Computed values

Calculations on the reaction C2H5* → H* + C2H4(g) (β-hydride elimination; the group's β H atom goes to the In atom that bore the alkyl) at two neighbouring top atoms (In-C2H5 and In-H) on otherwise H-covered InN(0001) (H on three top atoms in four, 1.30 nm² cell) with r²SCAN+rVV10 yield a H-In bond length of the newly formed bond in the product of 1.73 Å.